reaction Ru(cymene)(chd)* → Ru(chd)* + cymene* on Ru(10-15) precovered with 0.6 cymene per nm², 1.69 nm² cell, chd: 1,3-cyclohexadiene, cymene: p-cymene by harmonic transition-state theory on RPBE//rev-vdW-DF2 (remark: the barrier may be far too high, as the path may not begin at the reactant's lowest pose; the search may have missed a lower arrangement of the layer; may be too fast, as any rise to the separated fragments isn't counted) -> log10 of the reaction probability per collision from the gas (300 °C, if the layer doesn't block it) -6.3
MoO2F2(ads) → MoOF2(ads) + O(ads) on Mo(110) at an Al precoverage of 14.3 nm⁻², 1.12 nm² cell by harmonic transition-state theory on RPBE//rev-vdW-DF2 (remark: may be too fast, as any rise to the separated fragments isn't counted) -> log10 of the reaction probability per collision from the gas (300 °C) 0.0
the reaction Ir(MeCp)(cod)* → Ir(MeCp)* + cod* on Ir(111) precovered with 5.6 CO per nm², 1.61 nm² cell, cod: 1,5-cyclooctadiene by harmonic transition-state theory on RPBE//rev-vdW-DF2 (remark: a lower path, on which other bonds change too, may exist; DFT didn't follow the whole path; may be too fast, as any rise to the separated fragments isn't counted) -> log10 of the reaction probability per collision from the gas (300 °C, if the layer doesn't block it) -34.4